Computed values

Crystal  Method  Remark  Result
K2O (111) grown on WSe2 (0001)  r2SCAN+rVV10 with HSE06 band edges  -  valence offset (film less substrate) 0.460 eV; conduction offset (film less substrate) 2.26 eV
Pm-3m HoMg(100) on Pnma Sb2S3(100)  r2SCAN+rVV10 with HSE06 band edges  this method failed a lab check: a barrier's change between two metals on one substrate; 4f levels left out  electron barrier 0.795 eV; hole barrier 0.989 eV
film of Au (111) on Ca2SnO4 (010)  r2SCAN+rVV10  -  shortest distance across 2.40 Å; interface dipole 2.26 eV
P63/mmc Mg(0001) on Fm-3m K2Te(110), fit 3  r2SCAN+rVV10  -  shortest distance across 2.88 Å; interface dipole 1.39 eV